DFT results

| Compound | Space group | Method | Remark | Result |
|---|---|---|---|---|
| cubic In₃Ge | Fm3̄m, #225 | GGA-PBEsol | doubtful | density of states within about 0.2 eV of the Fermi level 0.386 states/eV per atom |
| orthorhombic SrNiOS | Pmmm, #47 | GGA-PBE | - | density of states within about 0.2 eV of the Fermi level 0.749 states/eV per atom; mean Fermi velocity 2.807 10⁵ m/s |